Simulation summary

compound  symmetry  case  theory  remark  result
monoclinic zirconia  P2_1/c  ruthenium atom occupying a zirconium lattice site (RuZr), charge +1, spin 3/2, about C1 symmetry, nucleus: O with 1 Ru at 2.04 Å and 3 Zr at 2.21 to 2.51 Å, 2.04 Å from the atom with the most spin  HSE06  -  ¹⁷O isotropic hyperfine coupling constant -3.70 MHz; A_dip(¹⁷O) (A∥ = A_iso + 2A_dip) 3.44 MHz; eQV_zz/h at the ¹⁷O nucleus -3.79 MHz; asymmetry parameter η 0.31; spin-up minus spin-down electron count in the atom's Voronoi cell 0.102 electrons; local s-channel spin population (PAW-sphere projection) 0.002 electrons
A-type lanthanum oxide  -  nitrogen atom occupying an oxygen lattice site (NO), net spin 2 μB at charge +3 and 1 μB at charge +2  r²SCAN  one charge is never the lowest (negative U); such values missed their lab check  0 K emission peak width (FWHM) for capture of a CBM electron by the +3 charge state 0.45 eV